AuAlS2 (R-3m)
functional: PET-OMAD-S (machine-learned potential)
average volume per atom: 19.0 Å³/atom

AsK4Na2P (#187)
functional: PET-OMat-S+D3(BJ) (machine-learned potential)
average volume per atom: 30.2 Å³/atom

AgO2Pd (#194)
functional: MACE-MPA-0 (machine-learned potential)
average volume per atom: 14.2 Å³/atom

SSc2Si (#166)
functional: BEEF-vdW
average volume per atom: 19.3 Å³/atom

AgAuPd2Si4Sr2 (#21)
functional: SevenNet-l3i5 (machine-learned potential)
average volume per atom: 19.5 Å³/atom

Cd2Hg2SSe3 (#156)
functional: PET-OMAD-S (machine-learned potential)
average volume per atom: 27.6 Å³/atom

Bi2Br2CaCdS4 (#12)
functional: r2SCAN+rVV10
average volume per atom: 25.9 Å³/atom

dihafnium nitride (#136)
functional: optB88-vdW
average volume per atom: 15.4 Å³/atom

CsRbSeZn (#216)
functional: PET-OMat-S (machine-learned potential)
average volume per atom: 38.7 Å³/atom

KLi2P (#160)
functional: DFT (r2SCAN)
average volume per atom: 23.5 Å³/atom

rubidium germyl (#160)
functional: hybrid DFT (HSE06)
average volume per atom: 19.0 Å³/atom

Al2Sn2Si2O11 (P-1)
functional: SCAN+rVV10
average volume per atom: 13.9 Å³/atom